Calculated properties

compound	symmetry	case	functional	remark	result
second transition state in the aqueous cleavage of the Si-Si bond of Si(SiH3)F2-SiH3 (a cluster model of silicon) by F⁻	-	6 further explicit waters, etchant at 1 mol/L, associative path; at this point: Si-Si breaks	ωB97M-V/SMD//B3LYP-D4	-	Wiberg bond index (WBI) for the Si-Si bond to the departing group 0.13; q_IAO(central Si) 1.59 e; net atomic charge of the leaving Si from IAO population analysis -0.24 e
otherwise H-covered diamond(110)	-	reaction SiH2(g) → SiH2* (addition to dangling bonds; the Si atom bridges the two sites) at two bonded surface atoms (bare C and bare C), 1.07 nm² cell	HSE06-D3(BJ)//r2SCAN+rVV10	not checked against measurements; a structure isn't fully relaxed; one of the step's bonds has already formed	binding energy before reaction (negative if bound) -2.33 eV
extra Ir atom in OSG (SiCOH) in which one quarter of the bridges are CH2	-	q = +1, EF = Eg/2 above the VBM, average of the lowest-energy sites of all cells	DFT-r2SCAN	not checked against measurements; the glass is a bond-switching model	solution energy with bulk iridium as the reference state 4.32 eV; solution energy (atomic Ir reference) -2.78 eV
Ru(0001)/w-AlN(0001)/Ru(0001) junction in short circuit	-	8 cation planes thick, hcp Ru strained to fit the film, abrupt single-domain model, with 1/3 H added for each outermost cation at its top interface, polarized toward the top interface	LDA on r2SCAN+rVV10 geometries	not checked against measurements; includes any change in the interface's reconstruction	change in total energy upon H addition to the stoichiometric interface, vs. H2 at 0 K, uncorrected -0.59 eV per H added
amorphous Ga-Zn oxide (Ga:Zn = 1:2)	-	O atom (neighbours Ga at 1.84 Å (which has 4 O), Ga at 1.92 Å (4 O), Zn at 1.97 Å (4 O), Zn at 2.42 Å (5 O)), defect-free, quenched sample 1, 1 eV broadening, energy scale calibrated to ZnO's measured peak	r2SCAN with a full core hole	not checked against measurements; a learned potential made the glass	cross section at the 1st of 3 maxima in the O K-edge NEXAFS spectrum 1.42 Mb; X-ray absorption cross-section σ at the 2nd of 3 O K-edge peaks 0.57 Mb; σ_peak (O K-edge XAS, peak 3 of 3) 0.43 Mb
Ru(0001) with 0.25 ML of O in hcp hollows, (2×2)	-	band of the Ru-O stretch of O bonded to Mo and Ru (one mode per cell) at the reacting site after the step MoO2Cl2 → MoO2Cl* + Cl*, supercell cross-section 1.0 nm²	r2SCAN+rVV10	such values missed their lab check in r2SCAN+rVV10; the product may have lower forms	ν̃_harm 360 1/cm
fluorine at the [1-10] tilt Σ11 (332) symmetric coincidence-site-lattice grain boundary in FCC Cu	-	A = 1.20 nm² per solute	DFT-PBEsol	only its sign in r2SCAN was checked against measurements	Rice-Wang embrittlement energy per solute atom, signed negative for embrittlers and positive for cohesion enhancers, solute not redistributed after cleavage -0.98 eV
the reaction SiI3OCH3* → CH3O* + SiI3* on Si-terminated HfSi(210) (axes b < c < a)	-	-	optB88-vdW//rev-vdW-DF2	the same calculation in rev-vdW-DF2 missed its lab check; the path may rise further; it probably has a faster way to split; only an estimate, as no saddle converged	apparent activation energy relative to the gas-phase reactant -2.60 eV
silicon (Si)	-	Al-C pair (Al_Si–C_i), net magnetization 1 μB (q = 0), 0 μB (q = -1), metastable geometry for q = -1	DFT-r2SCAN	such energies were too low in their lab check	vertical optical ionization energy, electron to the conduction band, initial charge state -1 0.19 eV; vertical photoluminescence energy for hole capture at charge -1 0.58 eV; E_abs for hole photoemission to the valence band from q = 0 (vertical) 0.73 eV
Ir(111), with a quarter layer of O in fcc hollows (2×2)	-	Cl atom (bonded to Nb; Cl-Nb 2.28 Å; one of 2 alike) of intact adsorbed NbCl5, coverage 0.98 per nm²	r2SCAN+rVV10	partly dissociated, with a bond stretched by over 18%; at best metastable, as a reacted form is lower; a bond of the surface opens	z coordinate relative to the highest non-hydrogen atom of the slab without adsorbate 3.2 Å
CH3OH* → CH3* + OH* elementary step on rhodium (111) with 1.3 acac ligands per square nanometre	-	1.57 nm² cell, acac: acetylacetonate	rev-vdW-DF2	-	C-O bond length in the transition state (breaking bond) 1.92 Å; abs(ν_imag) at the TS, rigid slab 596 1/cm; q_Bader(ads) at the TS -0.10 e; ΔZPE‡ (forward) -0.13 eV
alpha-alumina	R-3c, No. 167	Si-for-Al substitution, net spin moment: 0 μB for charge +1, 1 μB for charge 0	DD-r2SCAN	one charge is never the lowest (negative U); such values missed their lab check	energy released on relaxing charge state +1 from the equilibrium geometry of charge state 0 to its own 3.15 eV; Huang-Rhys parameter for charge state +1, from the relaxed geometry of charge state 0 49; effective phonon energy ħΩ in charge state +1, along the +1/0 configuration coordinate 61 meV; effective phonon energy ħΩ in charge state 0, along the +1/0 configuration coordinate 45 meV; spectral width of the emission at T = 0 K (h⁺ capture, initial q = 0) 0.83 eV
uncovered (110) face of tantalum	-	surface Ta atom (bonded to 10 Ta, and to 2 Cl and Mo of the adsorbate; 0.2 Å above the adsorbate-free surface's top heavy atom; one of 2 alike) beside reacted MoCl5 (split into Mo (on Ta) and 5 × Cl (on Ta)), surface coverage 0.81 nm⁻²	PBEsol ΔSCF on r2SCAN+rVV10 geometries	its lab check passed, but had no case like this; other products may be lower	Ta 4f7/2 binding energy (referenced to the Fermi level, calibrated to one measured line) 22.36 eV; XPS chemical shift of Ta 4f7/2 from the substrate component 0.80 eV
reaction ScCp3* → Sc(cyclo[CCHCHCHCH])Cp2* + H* on Al/Sc-terminated Al3Sc(111) precovered with 6.9 CH3 per nm²	-	cell cross-section 2.03 nm^2	optB88-vdW//rev-vdW-DF2	the same calculation in rev-vdW-DF2 missed its lab check on clean surfaces' barriers; the surface itself rearranges; the layer rearranges into a higher form than its reference, and a lower one may exist; it binds differently on the clean surface	transition-state energy relative to that on the clean surface, both referenced to the gas phase 0.92 eV
H3O⁺-assisted hydrolysis of Zr(OH)3–OZr(OH)3 (a cluster mimicking ZrO2) at the Zr–O bond in water	-	hydrolytic pathway, 1 M etchant, 6 added explicit waters	PBE0-D3(BJ)/SMD//B3LYP-D4	this method missed its lab check; the metal has fewer neighbors than in many solids, so may react far more easily than its film; the metal may hold too few waters; ωB97M-V's barriers on metals are below measured ones; forms with a further bridge, which can be much lower, were left out	free energy of activation ΔG_act (25 °C, max. rise from reactants or any prior minimum) 66.2 kJ/mol; log10(k_Eyring/s⁻¹) per bond at 25 °C with 1 mol/L etchant 1.2
aluminum nitride (AlN)	-	Hf-O pair (Hf_Al–O_N), charge -1, spin 1/2, about Cs symmetry, nucleus: Al with 4 N at 1.86 to 1.90 Å, 3.32 Å from the atom with the most spin, mean of 2 alike	r2SCAN on HSE06 geometries	the isotropic part lacks core polarization	isotropic ²⁷Al HFCC 28.3 MHz; ²⁷Al dipolar hyperfine coupling b (A∥ = a_iso + 2b) 1.57 MHz
amorphous In-Ga-Zn oxide (In:Ga:Zn = 5:1:6)	-	In atom (bonded to 6 O; to 5 O without the defect; 3.17 Å from the defect) at an O vacancy (charge +2; the missing O was bonded to 3 In; nearest metals In at 2.1 Å, In at 2.3 Å, In at 2.4 Å, In at 3.0 Å and In at 3.2 Å)	DFT-r2SCAN	such values missed their lab check, which had only other elements; a learned potential made the glass	¹¹⁵In quadrupole coupling C_Q (eQV_zz/h) -197 MHz; EFG tensor asymmetry 0.58
zinc blende GaN co-doped with 4.17% Be and 4.17% Zr on the cation sites	-	no applied stress, one SQS realization with cell contents Ga44Be2Zr2N48	r2SCAN+rVV10	-	crystal volume per cation-sublattice site 22.65 Å³
luzonite Ga0.75Al0.25As	-	Rh-for-Ga substitution, ordered alloy	DFT-HSE06	a charge may not be stable	most positive stable charge 2 e; q_min (lowest stable charge state) -2 e
hydroxylated monoclinic ZrO2(001), with 7.5 bridging OH per nm², after replacing 1.9 OH per nm² by Br	-	reaction OH(surface) + HBr(g) → Br(surface) + H2O(g), 1.07 nm^2 surface supercell	RPBE//r2SCAN+rVV10	not checked against measurements	average reaction energy from zero to this coverage -0.09 eV; mean energy change of the reaction on going from 0.9 nm⁻² to this coverage -0.26 eV
low-density non-crystalline InGaZnO4 (mass density 4.75 g/cm³)	-	In atom (bonded to 5 O; 3.65 Å from the defect) at an O vacancy with one H 3.0 Å away (charge -1; as H on metal; the missing O was bonded to 2 In and 1 Zn; the metals nearest to the vacant site are In at 1.4 Å, In at 2.4 Å, Zn at 2.6 Å, Ga at 3.1 Å and In at 3.7 Å)	HSE06 on r2SCAN geometries	such values missed their lab check, which had only other elements; a learned potential made the glass; metals trap two of the electrons, and in HSE06 such forms are almost never as stable as charge +1	¹¹⁵In quadrupole coupling C_Q (eQV_zz/h) 363 MHz
NH-terminated TiN(111) with NH at every N site of the next layer	-	reaction N-H* + Zr(NMe2)4 → N-Zr(NMe2)3* + HNMe2 (first ligand exchange), periodic surface cell, 0.93 nm²	r2SCAN+rVV10	crowded by its periodic images	transition-state interatomic distance of the H–N bond made in the reaction 1.53 Å; transition-state interatomic distance of the Zr–N bond made in the reaction 3.28 Å; d(N–H) at the TS (bond cleaved) 1.13 Å; d(Zr–N) at the TS (bond cleaved) 2.31 Å; lower bound on the imaginary vibrational wavenumber of the transition state 116 1/cm
the reaction Ti(C6H6)2* → Ti(cyclo[CCHCHCHCHCH])(C6H6)* + H* on Si-terminated C54-TiSi2(111) precovered with 8.8 Cl per nm²	-	1.82 nm² cell	rev-vdW-DF2	this method missed its lab check on clean surfaces' barriers; the surface itself rearranges; an adsorbed state may be short-lived; the layer has a lower arrangement that the search missed; the barrier may be far too high, as the path may not begin at the reactant's lowest pose; the layer rearranges into a higher form than its reference, and a lower one may exist; may include a further rebuilding of the surface; only an estimate, as no saddle converged	activation barrier relative to the adsorbed reactant 1.01 eV
diamond-cubic Ge	Fd-3m	N on Ge's site next to Sn on Ge's site, at the measured lattice, charge -1, Cs symmetry, local vibrational mode: the highest of 2	DFT-r2SCAN	the structure may be metastable in r2SCAN	ν_harm 626 1/cm; ω_harm (64-site cell, 1 k-point) 623 1/cm; harmonic LVM frequency (defect nitrogen as ¹⁵N instead of ¹⁴N) 606 1/cm